{"formula": "triclinic Cs₄Cu₃AuTe₁₄Se₂", "sg": "P1", "xc": "r2SCAN+rVV10", "enthalpy of formation [eV atom⁻¹]": -0.43}
{"formula": "triclinic Sr₄Y₂(Se₂)(P₂Se₆)Se₄", "sg": "P1", "xc": "r2SCAN", "volumetric mass density [g/cm3]": 4.17, "ΔE vs. competing phases [meV per atom]": 45, "atomisation energy per atom [eV atom⁻¹]": 4.18}
{"formula": "orthorhombic Sr₃AuPO₂", "sg": "Pmm2", "xc": "r2SCAN", "volumetric mass density [g/cm3]": 5.93, "ΔE vs. competing phases [meV per atom]": 235, "atomisation energy per atom [eV atom⁻¹]": 4.47, "DOS(E_F) [per eV per atom]": 0.34}
{"formula": "rhombohedral Mg₄Ti₃VN₈", "sg": "R3̄m", "xc": "r2SCAN", "bulk elastic modulus [GPa]": 215}
{"formula": "triclinic Bi₃O₄", "sg": "P1̄", "xc": "r2SCAN+rVV10", "volumetric mass density [g/cm3]": 9.31, "ΔE vs. competing phases [meV per atom]": 33, "atomisation energy per atom [eV atom⁻¹]": 3.97}
{"formula": "orthorhombic NbMnCo", "sg": "Cmcm", "xc": "r2SCAN", "enthalpy of formation [eV atom⁻¹]": -0.09}
{"formula": "cubic NaCuMn₃Se₄", "sg": "P4̄3m", "xc": "r2SCAN, by a search for non-collinear orders", "total magnetic moment allowing for noncollinear order [μB per formula unit]": 0.00}
{"formula": "rhombohedral Ni₂SeS", "sg": "R3̄m", "xc": "r2SCAN+rVV10", "highest magnetic moment on any atom [μB]": 1.18, "net magnetization [T]": 0.00, "magnitude of the spin polarization at the Fermi level [%]": 0.00, "magnetic energy difference ΔE = E_other − E_FM (lowest-energy other order) [meV per magnetic atom]": -205}